First-principles data

| Compound | Symmetry | Theory | Result |
|---|---|---|---|
| Sr2Rh3Pt | R-3m | DFT-r2SCAN | mean Bader charge (Sr) 1.31 e; mean Bader charge (Rh) -0.56 e; mean Bader charge (Pt) -0.93 e |
| Ba2MgIn3Sn4 | P-4m2 | DFT-r2SCAN | mean Bader charge (Ba) 1.30 e; mean Bader charge (Mg) 1.37 e; mean Bader charge (In) -0.09 e; mean Bader charge (Sn) -0.92 e |
| K2Th2S5 | Cmce | r²SCAN+rVV10 | mean Bader charge (K) 0.82 e; mean Bader charge (Th) 2.34 e; mean Bader charge (S) -1.26 e |
| Pa2Sn2Se7 | Imm2 | r²SCAN+rVV10 | mean Bader charge (Pa) 2.13 e; mean Bader charge (Sn) 1.01 e; mean Bader charge (Se) -0.90 e |
| Li4GeO4 | Cmcm | DFT-r2SCAN | mean Bader charge (Li) 0.89 e; mean Bader charge (Ge) 2.41 e; mean Bader charge (O) -1.49 e |
| Rb2LiLuSb2 | Ibam | r²SCAN+rVV10 | mean Bader charge (Rb) 0.73 e; mean Bader charge (Li) 0.87 e; mean Bader charge (Lu) 1.56 e; mean Bader charge (Sb) -1.95 e |
| RbZnCl3 | Cmc21 | r²SCAN+rVV10 | mean Bader charge (Rb) 0.89 e; mean Bader charge (Zn) 1.15 e; mean Bader charge (Cl) -0.68 e |
| Li2BaI4 | I-42d | r²SCAN+rVV10 | mean Bader charge (Li) 0.90 e; mean Bader charge (Ba) 1.52 e; mean Bader charge (I) -0.83 e |
| La4Cu6MgS10 | P-1 | DFT-r2SCAN | mean Bader charge (La) 1.89 e; mean Bader charge (Cu) 0.46 e; mean Bader charge (Mg) 1.70 e; mean Bader charge (S) -1.20 e |
| Ag6Cl5F | C2/m | DFT-r2SCAN | mean Bader charge (Ag) 0.64 e; mean Bader charge (Cl) -0.61 e; mean Bader charge (F) -0.78 e |
| Sr8Pt2In | C2/m | DFT-r2SCAN | mean Bader charge (Sr) 1.04 e; mean Bader charge (Pt) -2.86 e; mean Bader charge (In) -2.62 e |
| YSe3O9 | Cc | DFT-r2SCAN | mean Bader charge (Y) 2.38 e; mean Bader charge (Se) 2.48 e; mean Bader charge (O) -1.09 e |
| C12H16Cl4N2O6Pt | P-1 | r²SCAN+rVV10 | mean Bader charge (N) -1.35 e; mean Bader charge (H) 0.38 e; mean Bader charge (Pt) 0.60 e; mean Bader charge (C) 0.47 e; mean Bader charge (O) -1.25 e; mean Bader charge (Cl) -0.54 e |
| Hf3FeAl12 | P4/mmm | DFT-r2SCAN | mean Bader charge (Hf) 0.67 e; mean Bader charge (Fe) -1.10 e; mean Bader charge (Al) -0.08 e |
| La3RuPt | Pnma | DFT-r2SCAN | mean Bader charge (La) 1.16 e; mean Bader charge (Ru) -1.52 e; mean Bader charge (Pt) -1.97 e |
| murchisite (Cr5S6) | - | DFT-r2SCAN | mean Bader charge (Cr) 1.29 e; mean Bader charge (S) -1.08 e |
| La2Pt3Al4Si2 | Cmmm | DFT-r2SCAN | mean Bader charge (La) 1.58 e; mean Bader charge (Pt) -3.22 e; mean Bader charge (Al) 1.89 e; mean Bader charge (Si) -0.52 e |
| BaAl2TeO6 | C2/c | DFT-r2SCAN | mean Bader charge (Ba) 1.61 e; mean Bader charge (Al) 2.56 e; mean Bader charge (Te) 2.46 e; mean Bader charge (O) -1.53 e |
| YPSe2S2 | P-1 | r²SCAN+rVV10 | mean Bader charge (Y) 1.99 e; mean Bader charge (P) 1.09 e; mean Bader charge (Se) -0.65 e; mean Bader charge (S) -0.89 e |
| KSb4F13 | I4/m | r²SCAN+rVV10 | mean Bader charge (K) 0.90 e; mean Bader charge (Sb) 2.22 e; mean Bader charge (F) -0.75 e |
| NiAuAl4 | P4/mmm | DFT-r2SCAN | mean Bader charge (Ni) -3.76 e; mean Bader charge (Au) -3.18 e; mean Bader charge (Al) 1.74 e |
| DyZnAl | P63/mmc | DFT-r2SCAN | mean Bader charge (Dy) 1.42 e; mean Bader charge (Zn) -1.45 e; mean Bader charge (Al) 0.03 e |
| Ca2AsN3 | Cmce | DFT-r2SCAN | mean Bader charge (Ca) 1.51 e; mean Bader charge (As) 2.16 e; mean Bader charge (N) -1.73 e |
| Ag3ZnF6 | P21/c | DFT-r2SCAN | mean Bader charge (Ag) 0.95 e; mean Bader charge (Zn) 1.53 e; mean Bader charge (F) -0.73 e |